formula & symmetry & case & method & remark & result \\
\hline
CH₃CH₂I* on Ru(0001) bearing 3.1 pre-adsorbed N,N′-dimethylacetamidinate (Me-amd) ligands per nm² & - & 1.59 nm² cell, Me-amd: N,N'-dimethylacetamidinate & optB88-vdW//rev-vdW-DF2 & the same calculation in rev-vdW-DF2 missed its lab check on clean surfaces & chemisorption or physisorption energy (negative if bound) -0.63 eV \\
an N vacancy with added F near the interface of Si3N4 on the polar faces of GaN & - & 1.2 Å into the amorphous Si3N4 from interface 1, the Ga face, (0001), of GaN against Si3N4 & TASK & one site in one model; the same calculation in HSE06 missed its lab check & ε(+2/0) − E_VBM, GaN 1.98 eV \\
Si(100)-(2×1), with one Br on each dimer atom & - & O atom (in Cl2MoO2; bonded to Mo) of reacted MoO2Cl2 (turned into BrCl2MoO2 (with Br from the slab, on Si)), coverage 0.85 per nm² & PBEsol ΔSCF on r2SCAN+rVV10 geometries & its lab check passed, but had no case like this; other products may be lower; less sure, as electrons probably drifted into a level that the hole pulls down & O 1s binding energy (referenced to the vacuum level of the adsorbate-free surface, calibrated to one measured line) 536.48 eV \\
m-HfO₂(001), bare and reconstructed, then with O replaced by 2 Cl at 2.8 per nm² & - & recoil ejection of Cl from the surface, T = 0 K, cell area A = 1.06 nm², outward recoil ⊥ surface, Cl bound to 3 substrate Hf atoms, height −2.26 Å relative to the topmost atom & r2SCAN molecular dynamics & not checked against measurements; the fragment may still share charge with the slab where its flight was stopped & threshold recoil energy E_th 7.31 eV; threshold recoil energy / frozen-atom removal energy 1.27 \\
fluorinated (111)-oriented slab of bixbyite Y₂O₃ with 9.3 × 10¹⁴ fluorine atoms per cm² & - & etch step HBr(g) → Br (on 1 Y) + H (on 1 O) (HBr splitting its H-Br bond, starting over Y and O), in-plane supercell area: 1.94 nm2 & ωB97M-V//r2SCAN+rVV10 & not checked against measurements; the surface has many forms, and lower ones may exist & energy of the product relative to the separated reactants -1.80 eV \\
reaction HfCp(NH)Cl* → Hf(NH)Cl* + (Cp)* on Hf/N-terminated HfN(100) & - & - & optB88-vdW//rev-vdW-DF2 & the same calculation in rev-vdW-DF2 missed its lab check; the barrier may be too low, as DFT didn't follow the whole path; a much lower path may exist; DFT didn't follow the whole path & activation energy (E_a) relative to the adsorbed reactant state 1.35 eV \\
reaction Ti(CH3)2Cp2* → Ti(CH2)(CH3)Cp2* + H* on Si-terminated C54-TiSi2(111) precovered with 8.8 Cl per nm² & - & periodic surface cell of 1.82 square nanometres & harmonic transition-state theory on rev-vdW-DF2 & this method missed its lab check on clean surfaces' barriers; the barrier may be far too high, as the path may not begin at the reactant's lowest pose; the surface itself rearranges; counts from the reactant's rearranged layer; the top may be too high, as its layer is in a higher form than the reactant's; may include a further rebuilding of the surface; only an estimate, as no saddle converged; may be too fast, as any rise to the separated fragments isn't counted & log10 of the reactive sticking coefficient at 300 °C, neglecting site blocking by the layer -24.1 \\
germanium (111), monolayer hydrogen-terminated (one H per top Ge atom), after 4.8 H per nm² are replaced by fluorine & - & reaction H(surface) + 1/2 F2(g) → F(surface) + 1/2 H2(g), in-plane supercell area: 1.25 nm2 & rev-vdW-DF2//r2SCAN+rVV10 & r2SCAN+rVV10 missed its lab check on metals & avg. reaction energy, zero to current coverage -3.06 eV \\
H interstitial near the Al₂O₃–Ge(001) interface & - & 0.5 Å into the amorphous Al2O3 from interface 2, the lower (001) face of Ge against Al2O3, bonded to 1 O at charge +1, bonded to 1 O at charge -1 & HISS & one site in one model; one charge is only metastable; the same calculation in HSE06 missed its lab check & Fermi energy relative to the Ge VBM at which charge states +1 and 0 are equally stable 2.05 eV \\
wurtzite GaN & P63mc & Ge on Ga's site next to Mn on Ga's site, in its lowest form at each charge & DFT (r2SCAN) & the pair may not be bound; not checked against measurements & P_min (q = +2, E_F at VBM), lowest principal value of the elastic dipole tensor P_ij (P > 0 for expansion) -6.5 eV; intermediate principal value of the elastic dipole tensor (positive = expansive) for charge state +2, Fermi level at the VBM 0.5 eV; P_1 in the +2 charge state for E_F = E_v (elastic dipole principal values ordered P_1 ≥ P_2 ≥ P_3, positive for dilatation of the crystal) 6.6 eV \\
bixbyite In₂O₃(111) with a bridging hydroxyl coverage of 3.4 OH/nm² & - & reaction O-H* + O-In(acac)2* → (O)2In(acac)* + Hacac (later ligand exchange; following O-H* + In(acac)3 → O-In(acac)2* + Hacac; the grafted In is bonded to one O and one OH of the surface), 1.78 nm² simulation cell & transition-state theory on r2SCAN+rVV10 & this method missed its lab check on barriers; a higher saddle may lie on the way; may be largely strain; the products lie above the transition state & log10 k (k in s⁻¹) at 100 °C -14.2; log10 k (k in s⁻¹) at 200 °C -8.5; log10 k (k in s⁻¹) at 300 °C -4.8; log10 k (k in s⁻¹) at 400 °C -2.1 \\
amorphous In-Zn-O with In:Zn = 1:2 & - & In atom (bonded to 5 O; 3.84 Å from the defect) at two interstitial H from a split H2 (charge 0; as one H on metal and a hydroxyl; the metals nearest to either H are Zn at 1.6 Å, Zn at 2.4 Å, Zn at 2.4 Å, Zn at 2.5 Å and In at 2.6 Å) & DFT (r2SCAN) & not checked against measurements; a learned potential made the glass; with the core hole its sign may differ & initial-state In 1s core-level binding energy shift relative to the In average in the defect-free film 0.18 eV; initial-state In 1s core-level shift (CLS) from the same atom's binding energy in the pristine structure 0.05 eV \\
amorphous indium gallium zinc oxide with an atomic ratio of In:Ga:Zn = 3:1:1 & - & O atom (bonded to 3 In and 1 Zn at 2.07 to 2.22 Å), defect-free quenched configuration #5 & r2SCAN with semicore states & such values missed their lab check; a learned potential made the glass & ¹⁷O quadrupolar coupling constant C_Q 0.84 MHz \\
amorphous In-Ga-O with In:Ga = 1:5 & - & O atom (neighbours Ga at 1.88 Å (which has 5 O), Ga at 1.88 Å (4 O), Ga at 2.06 Å (5 O)), quenched, defect-free, sample ID 5, 1 eV broadening applied, energy calibrant: measured ZnO peak & LAK with a full core hole on r2SCAN geometries & not checked against measurements; a learned potential made the glass & σ_peak (O K-edge absorption, 1st of 3 peaks) 1.29 Mb; X-ray absorption cross-section σ at the 2nd of 3 O K-edge peaks 0.87 Mb; O K-edge XANES peak cross-section (peak 3 of 3) 0.49 Mb \\
hexagonal La₂O₃ & - & titanium substituting for lanthanum, net spin moment: 1 μB for charge 0, 0 μB for charge -1, metastable defect configuration for charge -1 & DD-r2SCAN & a lower electronic state was found; the host itself traps this carrier about as well & acceptor ionization energy (0/1-) 5.54 eV; acceptor level (0/1-) below E_c 0.49 eV \\
gaseous Al(nBu)Cl2 & - & name: butyldichloroaluminium & binary-encounter-Bethe (BEB) theory on G0W0 levels//ωB97X-D3(BJ) & this method missed its lab check & peak electron-impact total ionization cross section (TICS) 21.1 Å² \\